DFT results

compound & space group & system & method & remark & result \\
\hline
Au3Ag7 & P-1, #2 & - & GAM & - & density of states N(E) averaged over approximately E_F ± 0.4 eV 0.244 states/eV per atom \\
ordered Sc3In0.5Ga0.5 & P4/mmm, #123 & point defect Ta_Sc (next to 4 In and 8 Sc), site fraction 1/24 & HSE & - & substitution energy 0.87 eV \\
ordered Ga0.4Al0.6P0.2Sb0.3As0.5 & C2, #5 & - & r²SCAN & - & formation energy from the elements -0.44 eV per atom \\
Ta4Nb2C5 & C2/m, #12 & (110) surface, 13.5 Å thick film & BEEF-vdW & doubtful: it includes the strain energy of another functional's geometry & γ_surf 2.90 J m-2 \\
VPd5Au2 & I4/mmm, #139 & point defect v_V⁰, 32-atom simulation cell & r²SCAN & doubtful: a missing or small moment may come from starting with too little spin, or none & density of states N(E) averaged over approximately E_F ± 0.4 eV 0.807 states/eV per atom \\
ordered Ni2BiSbAs1.5P0.5 & P1, #1 & - & PET-OMat-S (machine-learned potential) & - & bulk modulus B 95 GPa \\
V3CrSnTe8 & R3m, #160 & point defect v_Te⁰ (next to 1 Sn and 3 V), 26-atom simulation cell & GGA-PBEsol & - & largest atomic spin magnetic moment 3.066 μ_B \\
Sr2Ni2SbAsN & P1 & - & WC & - & calculated E_g 0.00 eV \\
KLaYMnO5 & Imm2, #44 & - & HSE & - & magnetization M 0.44 μB per atom \\
orthorhombic magnesium germanium nitride & Pna21, #33 & point defect Sn_Ge, site fraction 1/8 & SCAN & doubtful: it includes the strain energy of another functional's geometry & substitution energy 1.11 eV \\
In2ZrI6 & R-3 & - & DFT-LDA & - & average electron effective mass 1.38 m0 \\
Ti3InS6 & R-3, #148 & (11-20) surface, 11.6 Å thick film & r²SCAN+D3(BJ)-ATM & - & work function 5.16 eV \\
niobium diphosphide & C2/m, #12 & (110) surface, 9.0 Å thick film & HSE & doubtful: it includes the strain energy of another functional's geometry & γ_surf 1.75 J m-2 \\
ordered FrBr0.4I0.6 & C2/m, #12 & - & PET-MAD-S 1.6 (machine-learned potential) & - & formation energy from the elements -1.85 eV per atom \\
antiperovskite Rb3AuO & Pm-3m & Se substituting for O, 1 in 7 & HSE & - & substitution energy 0.08 eV \\
YAu4Zn3 & R-3m, #166 & (10-10) surface, 6.4 Å thick film & N12 & - & work function 3.83 eV \\
CoC4N2H4Cl2 & - & atomically thin sheet & DFT-LDA & - & work function 4.93 eV \\
PtAl4Si & R-3m & - & GGA-PBEsol & - & calculated E_g 0.00 eV \\
ScBiSb2S6 & Cm, #8 & - & HSE06+D3(BJ) & - & harmonic mean of the directional hole effective masses 0.419 m0 \\
Sc5HfZn6 & Cmmm, #65 & (010) surface, 14.0 Å thick film & HSE & - & density of states N(E) averaged over approximately E_F ± 0.2 eV 0.722 states/eV per atom \\
Ga6AlAs4Sb3 & Cm & neutral Sb vacancy (site 3 of 3), 42-atom cell & r²SCAN & - & largest atomic spin magnetic moment 0.108 μ_B \\
Fe2Pt & Fd-3m, #227 & point defect Fe_Pt⁰, Pt-rich limit, 24-atom supercell & r²SCAN & - & defect formation energy 1.42 eV \\
Zr4GaN3 & P63/mmc, #194 & point defect V_Zr⁰ (3-fold site), 48-atom simulation cell & HSE & - & density of states N(E) averaged over approximately E_F ± 0.4 eV 0.255 states/eV per atom \\
WNi2Si3 & Pmc21 & - & WC & - & calculated E_g 0.00 eV \\
Ti2Ru3Al & P4/mmm, #123 & (110) surface, 8.6 Å thick film & N12 & - & calculated E_g 0.00 eV \\
Y3TaPt12 & P4/mmm & neutral Y vacancy (site 1 of 2), 32-atom cell, from the pure elements & HSE & doubtful: it includes the strain energy of another functional's geometry & defect formation energy 6.54 eV \\
BaAu2SiS3Se & P1 & P substituting for S (site 3 of 3), 8.33% P & HSE & - & calculated widest band gap in the vicinity of the Fermi level 1.540 eV; calculated HOMO-LUMO energy gap ΔE_HL 0.000 eV \\
BaPdP & P-6m2 & - & HSE & - & density of states N(E) averaged over approximately E_F ± 0.2 eV 0.291 states/eV per atom; Fermi-surface average of v_F 8.126 10⁵ m/s \\
BaSrTa2O7 & Immm, #71 & point defect F_O (site 4 of 5), site fraction 1/28 & MS1 & doubtful: it includes the strain energy of another functional's geometry & substitution energy 0.62 eV \\
D019 Co3Pt & - & (0001) surface, 8.2 Å thick film & HSE & - & calculated E_g 0.00 eV \\
ordered Ba2Sn0.5Ge0.5O4 & Pm, #6 & - & SevenNet-0 (machine-learned potential) & - & formation energy from the elements -2.37 eV per atom \\
Ru2Rh3Pt4 & C2/m & (100) surface, 5.5 Å film & HSE & - & density of states N(E) averaged over approximately E_F ± 0.2 eV 0.928 states/eV per atom \\